First-principles data

YSc2In2N5 (Imm2), +0.5% [100] uniaxial strain | SevenNet-l3i5 (machine-learned potential) | E(ε) − E(0) 0.257 meV per atom | σ (uniaxial, tension positive) 1.279 GPa
Pt3Al (Pm-3m), +1.6% biaxial strain in the (001) plane | r2SCAN (remark: doubtful) | E(ε) − E(0) 7.624 meV per atom
Bi2Al4O9 (Pbam), +2% uniaxial strain along [010], other dimensions held | PBE | E(ε) − E(0) 2.757 meV per atom | σ (uniaxial, tension positive) 3.496 GPa
MoCoSi (F-43m), -3% (001) biaxial strain, out-of-plane dimension fixed | PET-OMat-S (machine-learned potential) | E(ε) − E(0) 36.97 meV per atom | mean in-plane normal stress in the tension-positive convention -15.08 GPa
GaAl5As6 (Pmm2), (001) biaxial strain, ε = +1.5% | PET-OMat-S+D3(BJ) (machine-learned potential) | E(ε) − E(0) 3.350 meV per atom | mean in-plane normal stress in the tension-positive convention 1.546 GPa
ordered Mg0.2Zn0.8O (R3m), (0001) biaxial strain, ε = +3% | rigid-ion Morse (force field) | E(ε) − E(0) 15.78 meV per atom | mean in-plane normal stress in the tension-positive convention 6.952 GPa
InGaO3 (R3c), (11-20) biaxial strain, ε = -1.5% | PBE | E(ε) − E(0) 4.609 meV per atom | mean in-plane normal stress in the tension-positive convention -4.103 GPa
ordered Si1.5Ge1.5N4 (Pm), (010) biaxial strain, ε = +2.25% | MACE-MPA-0+D3(BJ) (machine-learned potential) | E(ε) − E(0) 16.20 meV per atom | mean in-plane normal stress in the tension-positive convention 9.701 GPa
hexagonal-diamond Ge (P63/mmc), +2.4% biaxial strain in the (0001) plane, other dimensions held | PET-MAD-S 1.6 (machine-learned potential) | E(ε) − E(0) 11.80 meV per atom | mean in-plane normal stress in the tension-positive convention 3.238 GPa
half-Heusler ScAuSn (F-43m), +3% uniaxial strain along [001] | RPBE | E(ε) − E(0) 4.887 meV per atom | σ (uniaxial, tension positive) 2.247 GPa
ordered Sn0.5Si0.5O2 (Cmmm), (001) biaxial strain, ε = -3% | r2SCAN | E(ε) − E(0) 27.21 meV per atom | mean in-plane normal stress in the tension-positive convention -15.42 GPa
ordered GaAs0.2Sb0.8 (R3m), (10-10) biaxial strain, ε = -1% | PET-MAD-S 1.6 (machine-learned potential) | E(ε) − E(0) 1.835 meV per atom | mean in-plane normal stress in the tension-positive convention -1.095 GPa
FeNiP (Pm), (010) biaxial strain, ε = +1% | PET-OMat-S (machine-learned potential) | E(ε) − E(0) 2.099 meV per atom | mean in-plane normal stress in the tension-positive convention 2.951 GPa
niobium pentoxide (Pmmn), (010) biaxial strain, ε = -3% | PBEsol | E(ε) − E(0) 23.25 meV per atom | mean in-plane normal stress in the tension-positive convention -9.203 GPa
disilicon dinitride oxide (Cmc2_1), (001) biaxial strain, ε = +2.4% | PET-OMat-S (machine-learned potential) | E(ε) − E(0) 14.86 meV per atom | mean in-plane normal stress in the tension-positive convention 8.281 GPa
zinc sulfide (P6_3mc), +1.6% (11-20) biaxial strain, out-of-plane dimension fixed | PET-OMAD-S (machine-learned potential) | E(ε) − E(0) 5.208 meV per atom | mean in-plane normal stress in the tension-positive convention 2.639 GPa
rock salt titanium nitride (Fm-3m), +0.75% [111] uniaxial strain | PET-MAD-S 1.6 (machine-learned potential) | E(ε) − E(0) 0.484 meV per atom | σ (uniaxial, tension positive) 2.241 GPa
Pd3Pb2S2 (R-3m), +2% [11-20] uniaxial strain | PBE | E(ε) − E(0) 1.111 meV per atom | σ (uniaxial, tension positive) 0.808 GPa
ordered Al1.5Ga0.5O3 (Cm), -4.5% (010) biaxial strain, out-of-plane dimension fixed | PBEsol | E(ε) − E(0) 61.56 meV per atom | mean in-plane normal stress in the tension-positive convention -24.48 GPa
Ti2HfCN2 (P3m1), (0001) biaxial strain, ε = +1.2% | PET-OMat-S (machine-learned potential) | E(ε) − E(0) 4.646 meV per atom | mean in-plane normal stress in the tension-positive convention 5.883 GPa
ordered Cd0.5Hg0.5Te (R3m), +3% [0001] uniaxial strain | PET-OMat-S (machine-learned potential) | E(ε) − E(0) 4.925 meV per atom | σ (uniaxial, tension positive) 1.460 GPa
ordered Hf0.5Ti0.5N (C2), +2.4% (001) biaxial strain, out-of-plane dimension fixed | PET-MAD-S 1.6 (machine-learned potential) | E(ε) − E(0) 19.36 meV per atom | mean in-plane normal stress in the tension-positive convention 11.57 GPa
tetragonal rutile tin dioxide, (001) biaxial strain, ε = +1% | SevenNet-l3i5 (machine-learned potential) | E(ε) − E(0) 2.013 meV per atom | mean in-plane normal stress in the tension-positive convention 2.518 GPa
La4Zr3O12 (R-3), (10-10) biaxial strain, ε = -1.6% | PBE | E(ε) − E(0) 5.452 meV per atom | mean in-plane normal stress in the tension-positive convention -3.737 GPa
δ-tungsten mononitride (P-6m2), (0001) biaxial strain, ε = +1% | PBE (remark: doubtful) | E(ε) − E(0) 3.939 meV per atom
SnSi4C (P3m1), (0001) biaxial strain, ε = -1.6% | r2SCAN (remark: doubtful) | E(ε) − E(0) 4.760 meV per atom
SrPbTi2O6 (P4/mmm), (001) biaxial strain, ε = +2% | PBE | E(ε) − E(0) 9.373 meV per atom | mean in-plane normal stress in the tension-positive convention 5.885 GPa
hexagonal gallium phosphide, (0001) biaxial strain, ε = -1.5% | PET-OMat-S (machine-learned potential) | E(ε) − E(0) 5.436 meV per atom | mean in-plane normal stress in the tension-positive convention -2.833 GPa
ordered W0.75Mo0.25Se1.25Te0.75 (Pm), strained +1.8% in shear between [010] and [001] | MACE-MPA-0+D3(BJ) (machine-learned potential) | E(ε) − E(0) 0.365 meV per atom | σ_shear 0.294 GPa
ordered Hg0.2Zn0.8S (R3m), under uniaxial strain of +1% in the [1-100] direction, other dimensions fixed | Stillinger-Weber (force field) | E(ε) − E(0) 0.747 meV per atom | σ (uniaxial, tension positive) 1.176 GPa
ordered W0.5Mo0.5SSe, two-dimensional structure, ε_biax = +1.5% in plane | PET-OMat-S (machine-learned potential) | E(ε) − E(0) 5.837 meV per atom | mean in-plane stress (σ_xx + σ_yy)/2 (negative in compression) 1.997 N/m
silver plumbite (C2/c), (001) biaxial strain, ε = -1.5% | CHGNet 0.3.0 (machine-learned potential) | E(ε) − E(0) 0.796 meV per atom | mean in-plane normal stress in the tension-positive convention -0.440 GPa